First-principles data

We ran MACE-MPA-0 (machine-learned potential) on cubic antiperovskite K3OI and found that its shear modulus (Hill average) is 11.04 GPa, its Young's modulus (Hill average) is 27.49 GPa, its elastic constant C11 is 31.15 GPa, its elastic constant C12 is 11.37 GPa, its elastic constant C44 is 11.89 GPa and its Poisson's ratio (Hill average) is 0.245.
When fcc Pt is calculated with GGA-PBE, the density of states within about 0.4 eV of the Fermi level is 1.558 states/eV per atom.